- Tl2In3Cl2Br3 (Cm): PBEsol Debye temperature ΘD from the average sound velocity 113.7 K
- Co4RuWSi4 (#65): MACE-MPA-0 (machine-learned potential) Debye temperature ΘD from the average sound velocity 303.6 K
- aluminum selenide (#44): PBEsol Debye temperature ΘD from the average sound velocity 255.1 K
- Cd4SSe2Te (#82): PBEsol Debye temperature ΘD from the average sound velocity 182.1 K
- Ge4Te3Se (#160): LDA Debye temperature ΘD from the average sound velocity 266.8 K
- Li2LaBiSe2S2 (#10): PET-MAD-S 1.6+D3(BJ) (machine-learned potential) Debye temperature ΘD from the average sound velocity 252.0 K
- HfZrMoPd (P4mm): PBEsol Debye temperature ΘD from the average sound velocity 292.0 K
- MoSbAs (C2/m): PBEsol Debye temperature ΘD from the average sound velocity 343.3 K
- BaNi2Si (Pmmn): HSE06 Debye temperature ΘD from the average sound velocity 237.6 K
- LuScAl4S8 (#12): PBEsol Debye temperature ΘD from the average sound velocity 344.9 K
- PtPbS (#29): PBEsol Debye temperature ΘD from the average sound velocity 256.7 K
- hafnium germanate (#141): LDA Debye temperature ΘD from the average sound velocity 518.3 K
- PdNiGaAl (#99): HSE06 Debye temperature ΘD from the average sound velocity 367.6 K
- NbCo2Ti (#225): PBEsol Debye temperature ΘD from the average sound velocity 318.5 K
- PbHgSeTe (Cm): PBEsol Debye temperature ΘD from the average sound velocity 117.5 K
- NaK2OCl (#127): r2SCAN (remark: doubtful) Debye temperature ΘD from the average sound velocity 322.4 K
- Rb2LaBiTe2S2 (#10): CAM-B3LYP Debye temperature ΘD from the average sound velocity 199.1 K
- LiBaSb (P-6m2): PBEsol Debye temperature ΘD from the average sound velocity 224.7 K
- Zr4RhCu (#65): HSE06 Debye temperature ΘD from the average sound velocity 333.0 K
- CsZnAs (P63/mmc): PBEsol Debye temperature ΘD from the average sound velocity 223.4 K
- LiIrSe2 (R-3m): BEEF-vdW Debye temperature ΘD from the average sound velocity 224.0 K
- WMo2Cr (#123): PBEsol Debye temperature ΘD from the average sound velocity 433.9 K
- Au6ZnCu2 (#2): PET-MAD-S 1.6 (machine-learned potential) Debye temperature ΘD from the average sound velocity 174.1 K
- Co4Pd3Pt (#139): EAM (force field) Debye temperature ΘD from the average sound velocity 333.3 K